monoclinic AlSiP (Cm) by r2SCAN -> average volume per atom 20.5 Å³/atom